Al5LiO8 in No. 212 | DFT-r2SCAN | density 3.63 g/cm³ | energy above competing phases -23 meV/atom | cohesive energy 6.25 eV/atom [experiment: density 3.61 g/cm³ (zeta alumina, cubic)]
Ca5Rh2 in No. 15 | DFT-r2SCAN | net magnetic moment 0.00 μB per atom
Co5Ga4Mn(11-20) slab in No. 166 | PET-MAD, on structures that it relaxed and DFT didn't (remark: on (11−20), next to Co, Ga and Mn) | barrier to splitting gaseous N2 by a learned potential, which relaxed the structures 0.43 eV | barrier to splitting adsorbed N2 by a learned potential, which relaxed the structures 1.32 eV | transition-state energy for splitting N2 by a learned potential, which relaxed the structures 0.43 eV
O3SnZr(011) slab in No. 38 | r2SCAN+rVV10 (remark: perhaps lowered by a distortion) | surface energy 0.78 J/m²